1. uncovered (110) surface of TiO$_2$ with the rutile structure, ordered monolayer of the thiol C6H6S (R-SH → RS* + H*, R = phenyl, H* on a surface anion): BEEF-vdW on rev-vdW-DF2 geometries (remark: not checked against measurements; sensitive to the slab's thickness; a small difference, which magnifies errors; at one density or more, protons moved, so the layer isn't quite the equation's product) grafting energy per additional molecule between grafting densities of 2.61 and 3.49 nm⁻² (negative = favourable) -0.4 eV